At the r2SCAN meta-GGA level, the AuCu₃Sn₄ (010) surface in #12 (10.5 Å thin film) (remark: doubtful: it includes the strain energy of another functional's geometry) shows a surface energy of 0.8 J/m².
At the DFT (PBE) level, the CaFCl (11-20) surface in #194 (3.9 Å thin film) shows a surface energy of 0.3 J/m².
At the vdW-DF level, the Sc₂CuGeN₄ (11-20) surface in #187 (5.1 Å thin film) (remark: doubtful: it includes the strain energy of another functional's geometry) shows a surface energy of 1.1 J/m².
According to EAM (force field), the NiAgCu₄ (010) surface in #8 (7.4 Å thin film) has a surface energy of 1.5 J/m².